crystal; system; theory; remark; result
monolayer PtSe2 on a polar monolayer of α-In2Se3-type Ga2S3; 1×1 on 1×1 cells, the polar layer strained to fit, the polar layer's dipole away from PtSe2, which lies on its sixfold side; optB86b-vdW; not checked against measurements; "interlayer binding energy per unit area 22.65 meV/Å²; vdW gap d_vdW (atomic plane to atomic plane) 2.800 Å; ΔV (vacuum above minus vacuum below) -1.261 V"
Zr(NCO)3⁺ + NCO + 2e⁻ channel in electron ionization of gas-phase Zr(NCO)4; -; r2SCAN-D4//ωB97X-D3(BJ); not checked against measurements; 0 K thermochemical limit for the reaction 12.25 eV